Computed values

r2SCAN meta-GGA run on Ni2Rh5Pt (space group I4/mmm, tetragonal) finished: plasma frequency ωp = 6.83 eV, root-mean-square Fermi velocity = 5.03 ×10⁵ m/s, ρ0λ product = 5.64 ×10⁻¹⁶ Ω m², minimum plasma energy ħω_p = 6.77 eV, maximum plasma energy ħω_p = 6.96 eV, best-axis ρλ = 5.49 ×10⁻¹⁶ Ω m²